First-principles data

| Compound | System | Theory | Remark | Smallest bond length d(Ta–N) [Å] | Maximum Ta–N bond length [Å] | Substrate–adsorbate bond distance d(Ta–F) [Å] |
|---|---|---|---|---|---|---|
| structurally distorted (100)-oriented cubic TaN with a bare surface | surface Ta atom (bonded to 5 N, and to F of the adsorbate; 0.5 Å below the adsorbate-free surface's top heavy atom; one of 2 alike) beside reacted NF3 (split into N (on Ta) and 3 × F (on Ta)), coverage 0.65 per nm² | r²SCAN+rVV10 | the thin slab distorts; the surface is metastable, as it has a lower form; other products may be lower | 2.10 | 2.29 | 1.91 |